Crystal; Symmetry; Functional; Remark; Result
CdLaCuGa2; I-4m2, #119; LAK; doubtful: it includes the strain energy of another functional's geometry; E_f -0.43 eV/atom
SrLuAgS3; Cmcm, #63; hybrid DFT (HSE06); -; "harmonic mean of the directional hole effective masses 0.584 m_0; highest Γ-point phonon frequency of the simulation cell 302.0 cm^-1"